{"formula": "InY3N", "sg": "No. 63", "xc": "DFT-r2SCAN", "remark": "the magnetic order is undecided", "net moment [μB per atom]": 0.00}
{"formula": "Ti2SiAsTe2", "sg": "No. 115", "xc": "DFT-r2SCAN", "net moment [μB per atom]": 0.00}
{"formula": "spinel ZnFe2O4", "sg": "Fd-3m", "xc": "DFT-HSE06", "net moment [μB per atom]": 1.43}
{"formula": "Cs2ZrO8P2", "sg": "No. 62", "xc": "DFT-r2SCAN", "net moment [μB per atom]": 0.00}
{"formula": "Co2Zr3Sc", "sg": "No. 227", "xc": "DFT-r2SCAN", "net moment [μB per atom]": 0.00}
{"formula": "SnUTe4", "sg": "No. 44", "xc": "r²SCAN+rVV10", "remark": "the magnetic order is undecided", "net moment [μB per atom]": 0.33}
{"formula": "AlMg2LiSe4", "sg": "No. 121", "xc": "DFT-HSE06", "net moment [μB per atom]": 0.00}
{"formula": "Sc5Cu5O13", "sg": "No. 1", "xc": "DFT-r2SCAN", "net moment [μB per atom]": 0.00}